Formula	System	Method	Remark	Isotropic component of the ¹⁷O hyperfine tensor [MHz]	¹⁷O HFC tensor principal value of least magnitude [MHz]	¹⁷O HFC tensor principal value of intermediate magnitude [MHz]	¹⁷O hyperfine principal value (largest in magnitude) [MHz]
InGaZnO4 in the amorphous state	O atom (neighbours Zn at 2.02 Å (which has 4 O), In at 2.10 Å (5 O), In at 2.14 Å (4 O), In at 2.21 Å (5 O); 2.66 Å from the defect) at an O vacancy (charge +1; the missing O was bonded to 3 In; nearest metals In at 1.9 Å, In at 2.0 Å, In at 2.2 Å, Zn at 3.1 Å and In at 3.2 Å)	HSE06 on r²SCAN geometries	not checked against measurements; a learned potential made the glass; it may ionize in a larger cell; this form is never the stable one in HSE06	-89.0	-75.0	-75.0	-118